First-principles data

| Crystal | Symmetry | System | Functional | Remark | Formation enthalpy [eV] |
|---|---|---|---|---|---|
| HfN₆Nb₂V₃ | P3m1 | neutral antisite Hf on the Nb sublattice (Hf_{Nb}) (site 2 of 2), relative to the pure elements, supercell of 48 atoms | r2SCAN meta-GGA | doubtful | -0.63 |
| N₄Ti₂VZr | F222 | neutral Ti-site vacancy (v_{Ti}) (site 2 of 2), relative to the pure elements, supercell of 32 atoms | vdW-DF | doubtful: it includes the strain energy of another functional's geometry | 2.42 |
| AgRuScY | P4mm | neutral Y self-interstitial (Yᵢ), relative to the pure elements, supercell of 32 atoms | r2SCAN meta-GGA | - | 4.74 |
| AgF₄Pd | P2₁/c | neutral Pd self-interstitial (Pdᵢ), relative to the pure elements, supercell of 24 atoms | PET-OMat-S (machine-learned potential) | - | 1.69 |
| ordered TaMoS₁.₅Se₂.₅ | P3m1 | neutral Ta-site vacancy (VTa) (next to 3 S and 3 Se), relative to the pure elements, supercell of 36 atoms | PET-OMat-S (machine-learned potential) | doubtful: it includes the strain energy of another functional's geometry | 3.86 |
| La3Ag2Al7 | R-3m | neutral La vacancy (20-fold site), 48-atom cell, from the pure elements | AM05 | doubtful: it includes the strain energy of another functional's geometry | 3.61 |
| ordered Sc₀.₅Al₀.₅N | Pm | neutral Al-site vacancy (VAl) (site 4 of 4), relative to the pure elements, supercell of 32 atoms | DFT (PBEsol) | - | 8.45 |
| NiSi₈Ti₅Zr₂ | Pm | neutral O interstitial defect (Oᵢ), relative to the pure elements, supercell of 32 atoms | DFT (PBEsol) | - | -2.32 |
| NaAcFeH6 | P3m1 | neutral H vacancy (site 2 of 2), 27-atom cell, from the pure elements | rSCAN | doubtful: it includes the strain energy of another functional's geometry | 1.46 |
| Al₁₂RhRu | Amm2 | neutral antisite Rh on the Al sublattice (RhAl) (next to 10 Al and 1 Ru), relative to the pure elements, supercell of 28 atoms | MACE-MPA-0 (machine-learned potential) | - | -1.85 |
| CaZn | Cmcm | neutral Zn vacancy, 24-atom cell, Ca-rich | DFT-LDA | doubtful: it includes the strain energy of another functional's geometry | 0.39 |
| CSb₂Sc₄ | I4/mmm | neutral H interstitial defect (Hᵢ), relative to the pure elements, supercell of 35 atoms | MACE-MPA-0 (machine-learned potential) | - | 0.36 |
| Ta2NbIr | P42/mmc | neutral Nb-on-Ir antisite, 32-atom cell, from the pure elements | OFR2 | doubtful: it includes the strain energy of another functional's geometry | 1.98 |
| ordered Ga₀.₇₅Al₀.₂₅Te₀.₂₅Se₀.₇₅ | P3m1 | neutral Se-site vacancy (VSe) (site 1 of 6), relative to the pure elements, supercell of 64 atoms | PET-OMat-S+D3(BJ) (machine-learned potential) | doubtful: the cell, or its vacuum, may be too small for this result | 2.58 |
| Pd₆Sb₄Sr | P6̄m2 | neutral antisite Pd on the Sb sublattice (PdSb) (9-fold site), relative to the pure elements, supercell of 33 atoms | LAK | doubtful: it includes the strain energy of another functional's geometry | 1.33 |
| MgPdGa | P-6m2 | neutral Pd vacancy, 36-atom cell, from the pure elements | HSE06 hybrid DFT | doubtful: it includes the strain energy of another functional's geometry | 2.40 |